Simulation summary

We ran r2SCAN meta-GGA on HfSi3C4 (space group Amm2) (Amm2 order) and found that its median energy of the optical transitions is 5.955 eV.
When wurtzite-derived beta-copper gallium oxide (-2.4% uniaxial strain along [001], other dimensions held) is calculated with mBEEF, the median energy of the optical transitions is 4.262 eV.
We ran r2SCAN meta-GGA on CsPbI3 (cesium lead iodide) (space group Cmcm) and found that its median energy of the optical transitions is 5.085 eV.
When filled beta-cristobalite-type CsTaN2 (space group Fd-3m) is calculated with DFT-LDA, the median energy of the optical transitions is 4.521 eV, the Poisson's ratio (Hill average) is 0.373, the longitudinal speed of sound in a polycrystal is 4.874 km/s, the transverse speed of sound in a polycrystal is 2.194 km/s and the elastic Debye temperature is 265.1 K.
When MoS2 (molybdenum disulfide) (space group P-6m2) is calculated with mBJ, the median energy of the optical transitions is 4.130 eV.
When Ga2Al2NAs3 (space group P-4m2) (+1.5% biaxial strain in the (001) plane) is calculated with r2SCAN meta-GGA, the median energy of the optical transitions is 4.806 eV, the energy relative to the unstrained cell is 3.820 meV/atom and the mean in-plane stress, positive in tension is 2.052 GPa.
We ran r2SCAN meta-GGA on alpha-strontium aluminate and found that its median energy of the optical transitions is 11.79 eV.
We ran r2SCAN meta-GGA on Y2Sc2InN5 (space group Imm2) and found that its median energy of the optical transitions is 5.358 eV.
When KBiHf2O6 (space group R3) is calculated with HSE06+BSE, the median energy of the optical transitions is 7.156 eV.
We ran DFT (PBEsol) on Sr2HfPtO6 (space group Fm-3m) (at 5 GPa) and found that its median energy of the optical transitions is 7.248 eV.
When CsBrF6 (space group R-3m) (on the lattice of CsClF6) is calculated with DFT (PBEsol), the median energy of the optical transitions is 7.141 eV.
When AuRhO2 (space group R-3m) (+1.8% shear strain between [1-100] and [0001]) is calculated with DFT (PBEsol), the median energy of the optical transitions is 2.659 eV, the energy relative to the unstrained cell is 0.419 meV/atom and the shear stress is 0.583 GPa.
We ran B3PW91 on BeCu2GeS4 (space group C2) and found that its median energy of the optical transitions is 7.224 eV.
When TeO2H2 (space group P4/mmm) (on the lattice of TeO2F2) is calculated with rev-vdW-DF2, the median energy of the optical transitions is 8.183 eV.
When BaInCuS3 (space group Cmcm) is calculated with vdW-DF2, the median energy of the optical transitions is 4.407 eV.
When YbFCl (space group P4/nmm) (at 6 GPa) is calculated with HSE06 hybrid DFT, the median energy of the optical transitions is 12.57 eV.